DFT results

## Si$_{3}$Ge (space group P-4m2) with 4.17% of the Si atoms replaced by B (1.5×10²¹ cm⁻³), ordered alloy, periodic array of neutral dopants, site beside 4 Si, at the undoped r2SCAN lattice, site symmetry -42m, no spin-orbit coupling
DFT-r2SCAN results
remark: not checked against measurements; another form is close in energy, and other methods may prefer it
VBM position above E$_{F}$ in the charged, jellium-compensated undoped cell with the same hole count: 0.428 eV

## InAs (F-43m) with Cd on 3.12% of the In sites (5.6×10²⁰ cm⁻³), periodic array of neutral dopants, at the undoped r2SCAN+rVV10 lattice, no spin-orbit coupling
LAK on r²SCAN geometries results
remark: not checked against measurements
Fermi level position below the valence band maximum: 0.168 eV
CBM position above E$_{F}$: 0.746 eV

## SiGe (F-43m) with Tl on 6.25% of the Ge sites (1.5×10²¹ cm⁻³), ordered alloy, periodic array of neutral dopants, at the undoped r2SCAN lattice, no spin-orbit coupling
DFT-r2SCAN results
remark: not checked against measurements
VBM position above E$_{F}$ in the charged, jellium-compensated undoped cell with the same hole count: 0.448 eV

## heavily beryllium-doped GaAs (F-43m, 1.4×10²¹ dopant atoms/cm³ on 6.25% of the gallium sites), neutral dopants in a periodic supercell, undoped r2SCAN lattice parameters, without SOC
HSE06 on r²SCAN geometries results
remark: not checked against measurements
VBM position above E$_{F}$ in the charged, jellium-compensated undoped cell with the same hole count: 0.358 eV

## Be-doped GaAs (F-43m, 3.4×10²⁰ cm⁻³, 1.56% of Ga sites substituted), neutral dopants in a periodic supercell, undoped r2SCAN lattice parameters, without SOC
LAK on r²SCAN geometries results
remark: not checked against measurements
Fermi level depth below the valence band maximum (undoped host, rigid-band approximation, same hole concentration): 0.141 eV
rigid-band density of states at the Fermi level of the undoped host at the same hole concentration: 3.7e+21 per eV per cm³

## Be-doped GaAs (F-43m, 8.1×10²⁰ cm⁻³, 3.7% of Ga sites substituted), neutral dopants in a periodic supercell, undoped r2SCAN lattice parameters, without SOC
DFT-r2SCAN results
remark: not checked against measurements
Fermi level depth below the valence band maximum (undoped host, rigid-band approximation, same hole concentration): 0.251 eV
rigid-band density of states at the Fermi level of the undoped host at the same hole concentration: 5.1e+21 per eV per cm³

## GaAs (F-43m) with C on 3.7% of the As sites (8.1×10²⁰ cm⁻³), periodic array of neutral dopants, at the undoped r2SCAN lattice, no spin-orbit coupling
HSE06 on r²SCAN geometries results
remark: not checked against measurements
Fermi level depth below the valence band maximum (undoped host, rigid-band approximation, same hole concentration): 0.255 eV
rigid-band density of states at the Fermi level of the undoped host at the same hole concentration: 5e+21 per eV per cm³

## GaAs (F-43m) with Mg on 1.56% of the Ga sites (3.4×10²⁰ cm⁻³), periodic array of neutral dopants, at the undoped r2SCAN lattice, no spin-orbit coupling
TASK on r²SCAN geometries results
remark: not checked against measurements
Fermi level depth below the valence band maximum (undoped host, rigid-band approximation, same hole concentration): 0.151 eV
rigid-band density of states at the Fermi level of the undoped host at the same hole concentration: 3.5e+21 per eV per cm³

## Nb-doped 2H-MoSe$_{2}$ (P63/mmc) with 4.17% of Mo sites substituted (6.7×10²⁰ cm⁻³), layered bulk, neutral dopants in a periodic supercell, undoped r2SCAN+rVV10 lattice parameters, without SOC
HSE06 on r²SCAN+rVV10 geometries results
remark: not checked against measurements; the sampled k-points may miss some valleys
VBM position above E$_{F}$ in the charged, jellium-compensated undoped cell with the same hole count: 0.320 eV

## B-substituted 3C-SiC (F-43m) at a doping level of 1.5×10²¹ atoms/cm³ (3.12% of Si lattice positions), neutral dopants in a periodic supercell, undoped r2SCAN lattice parameters, without SOC
HSE06 on r²SCAN geometries results
remark: not checked against measurements
Fermi level position below the valence band maximum: 0.172 eV
CBM position above E$_{F}$: 2.337 eV

## 2H-MoS2 (P63/mmc) with As on 2.08% of the S sites (7.7×10²⁰ cm⁻³), bulk layered crystal, periodic array of neutral dopants, at the undoped r2SCAN+rVV10 lattice, no spin-orbit coupling
TASK on r²SCAN+rVV10 geometries results
remark: not checked against measurements
VBM position above E$_{F}$ in the charged, jellium-compensated undoped cell with the same hole count: 0.399 eV

## Si3Ge (P-4m2) with Ga on 2.08% of the Si sites (7.5×10²⁰ cm⁻³), ordered alloy, periodic array of neutral dopants, site beside 2 Si and 2 Ge, at the undoped r2SCAN lattice, site symmetry mm2, no spin-orbit coupling
LAK on r²SCAN geometries results
remark: not checked against measurements; another form is close in energy, and other methods may prefer it
VBM position above E$_{F}$ in the charged, jellium-compensated undoped cell with the same hole count: 0.278 eV